compound; space group; system; theory; remark; electron effective mass [m_e]
Sr2Ca2Sb2Se; I4/mmm; -; BEEF-vdW; -; 0.30
Sb6SeTe8; P3m1; -; r2SCAN+rVV10; doubtful: the gap is so narrow that the bands may be inverted; 0.11
AsSeI; P-1; same cell size and shape as AsSI; LDA; -; 0.30
PbGe₃O₈; C2/m; uniaxial ε_[010] = +1.6%, ε_⊥ = 0; SCAN; -; 0.16
Li₇TaO₆; R3; under biaxial strain of +1% in the (10-10) plane; LDA; doubtful: the differences between the cells may be largely numerical noise or rounding; 2.27
CaB₂O₃F₂; P31m; -; EV93; doubtful; 3.78
Cu₂ZnSiSSe₃; Cm; -; r2SCAN; -; 0.15
KCdCO₃H; P-6m2; -; LDA; -; 0.33
monoclinic benzene (C6H6); P21/c; +3% biaxial strain in the (001) plane, other dimensions held; HSE06+D3; doubtful; 1.51
RbCoC₄O₄; I-4; -; BEEF-vdW; -; 2.70
BiGaWO6; P312; -; MS2; -; 0.68
LiLu2NbO6; P21/c; -0.8% biaxial strain in the (010) plane; PBEsol; -; 1.17
In₂SnF₆; C2/m; -; WC; -; 0.57
Sr₂AlNbO₆ (strontium aluminum niobate); P4/mmm; -; r2SCAN; doubtful; 0.43
BAl₃As₂P₂; Pm; -; r2SCAN; -; 0.36
Sr4MgO5; I4/mmm; -; TPSS; -; 0.45